Simulation summary

- cotunnite-type PbBr2 (space group Pnma): revTPSS enthalpy of formation -0.93 eV per atom; vs expt.: formation enthalpy = -277.4 kJ/mol (298 K)
- pyrite-type NiSe2: revTPSS longitudinal sound velocity 4.89 km s⁻¹, transverse elastic wave velocity 2.60 km s⁻¹, θ_Debye 338 K; vs expt.: Debye temperature = 297 K (calorimetric)